OsRu3P8 (C2/m) / GLLB-SC / theoretical bandgap: 0.83 eV